Simulation summary

At the HISS+SOC level, the (100) surface of RuPS (P21/c) (16.0 Å film) shows an electron affinity of 4.7 eV. At the PBEsol+DMFT level, Zn4CuNiSe8 (F-43m) shows a largest lasting moment of a d shell in the paramagnet of 0.208 μB, a largest instantaneous moment of a d shell of 1.143 μB and a mass enhancement of the quasiparticles of 1.104. According to DFT (PBEsol), an Al dopant on a Mg site in magnesium vanadium oxide (MgV2O4) (I4_1/amd, tetragonal) (1 in every 4 substituted) (remark: not the ground state) has a density of states within about 0.4 eV of the Fermi level of 0.614 states/eV per atom, a spin polarisation near the Fermi level of 68.91 %, a net spin moment of the cell of 16.09 μB and a largest spin moment on one atom of 1.587 μB. At the r2SCAN+rVV10 level, an atomically thin sheet of manganese tin sulfide (Mn2SnS6) (C2/m, monoclinic) (2-layer) shows an ionization potential of 6.5 eV.